Computed values

[r²SCAN+rVV10] Bi2Sn2O5 (#4): volume = 16.4 Å³/atom
[r²SCAN] LaCu2Au4 (#139): volume = 18.5 Å³/atom
[r²SCAN] ZnCr5N4 (#63): volume = 10.1 Å³/atom
[HSE] Zn4CoMnGe3Te9 (Cm): volume = 29.0 Å³/atom
[r²SCAN+rVV10] Ta2Ni4Ir3Se (#65): volume = 13.6 Å³/atom
[r²SCAN+U+rVV10] CoCO3F (#10): volume = 13.3 Å³/atom
[r²SCAN] CoGaGe2 (#156): volume = 15.8 Å³/atom
[r²SCAN] Pa2AlC2 (#129): volume = 16.6 Å³/atom
[r²SCAN] BaAlSn3 (#166): volume = 33.0 Å³/atom
[r²SCAN] MnV11N6H2 (#8): volume = 9.4 Å³/atom
[r²SCAN] Ti7Ru10Si3 (#166), no spin: volume = 13.7 Å³/atom
[r²SCAN] VRe2Mn (Fm-3m): volume = 13.7 Å³/atom